According to r²SCAN+U+rVV10, Rb2Cu3PaCl12 (C2/m) has a minimum Cu–Cl interatomic distance of 2.27 angstrom, a minimum Pa–Cl interatomic distance of 2.54 angstrom and a minimum Rb–Cl interatomic distance of 3.26 angstrom.

According to DFT-r2SCAN, Nd1 Zn11 (I4<sub>1</sub>/amd, no. 141) has an imaginary part of the interband dielectric function at 3 eV of 20 and an imaginary part of the interband dielectric function at 5 eV of 4.8.

At the DFT-r2SCAN level, ZrMnPt6 (P4/mmm) shows a σ<sub>abs</sub>/V for a small spherical nanoparticle in water at λ = 400–700 nm of 8.5 μm²/μm³ and a σ<sub>abs</sub>/V for a small spherical nanoparticle in water at λ = 700–1350 nm of 3.8 μm²/μm³.

At the DFT-r2SCAN level, Ta2 W1 Zn1 (P4/mmm, no. 123) shows an EFG V<sub>zz</sub> (Zn) of -0.70 ×10²¹ V/m², an asymmetry parameter of the electric field gradient at Zn of 0.00, a magnitude of C<sub>Q</sub>(Zn) of 2.08 MHz and a highest pure quadrupole resonance frequency of zinc of 0.623 MHz.

At the DFT-r2SCAN level, Al1 Mn1 Na2 S4 (I-4, no. 82) shows an electron effective mass m* of 17.00 mₑ.

According to DFT-r2SCAN, Cu<sub>2</sub>Cd Laves phase (P6<sub>3</sub>/mmc, no. 194) has a width of the hyperbolic region of 0.00 eV and a mean imaginary part of the interband dielectric function from 800 to 2500 nm of 42.

At the DFT-r2SCAN level, Ti8PdSn2 (C2/m) shows a bulk modulus B<sub>0</sub> of 116 GPa.

At the r²SCAN+rVV10 level, Fr2KTlCl6 (Fm-3m) shows an EFG V<sub>zz</sub> (Fr) of 0.00 ×10²¹ V/m², an EFG V<sub>zz</sub> (K) of 0.00 ×10²¹ V/m², an EFG V<sub>zz</sub> (Tl) of 0.00 ×10²¹ V/m², an EFG V<sub>zz</sub> (Cl) of 12.2 ×10²¹ V/m², an asymmetry parameter of the electric field gradient at Cl of 0.00 and a magnitude of C<sub>Q</sub>(Cl) of 24.1 MHz.